Formula	Space group	System	Method	Remark	Result
IrLaP2Ru	I-4m2, no. 119	-	vdW-DF-cx	-	DOS near EF (about ±0.2 eV) 0.429 states/eV per atom
HKNaP	P3m1, no. 156	-	PBEsol	-	average volume per atom 22.3 Å³ per atom
As2B7P3Sb2	R3m, no. 160	-	PBEsol	without LO-TO splitting	highest phonon wavenumber at q = 0 (without LO–TO splitting) 794 cm⁻¹
B2BaO6Sn	R-3, no. 148	biaxially strained by -0.5% in the (0001) plane	HSE06	-	calculated band gap 5.73 eV
wolframite-type ScTaO4	P2/c	-	r2SCAN	-	compression modulus 191 GPa
L10 manganese aluminum	-	+0.5% [100] uniaxial strain	BEEF-vdW	without LO-TO splitting	highest phonon wavenumber at q = 0 (without LO–TO splitting) 330 cm⁻¹
AgGaZr	P-6m2, no. 187	-	PET-OMAD-S (machine-learned potential)	-	VRH shear modulus G 46.84 GPa; polycrystalline Young's modulus (Hill) 122.7 GPa; stiffness matrix element C11 199.5 GPa; stiffness matrix element C12 79.50 GPa; stiffness matrix element C13 85.16 GPa; stiffness matrix element C33 111.7 GPa
Ge2LaRu2	I4/mmm, no. 139	-	WC	-	DOS near EF (about ±0.2 eV) 0.448 states/eV per atom
Al6Ti2Zr	P6/mmm, no. 191	-	WC	-	DOS near EF (about ±0.2 eV) 0.774 states/eV per atom
SrCdC2N4	P2/m	-	PET-OMAD-S (machine-learned potential)	-	average κL at 300 K 2.834 W/(m·K); mean κ_lat of the monoisotopic crystal at T = 300 K 2.839 W/(m·K)
N3Y2Zr	P-3m1, no. 164	at p = 8 GPa	HSE12s	-	lowest zone-center optical phonon frequency (negative if imaginary) 147.0 cm⁻¹
Cu2MgS4Si	I-42m, no. 121	under biaxial strain of +2.25% in the (001) plane, other dimensions fixed	r2SCAN+D3(BJ)	-	static dielectric constant κ 8.4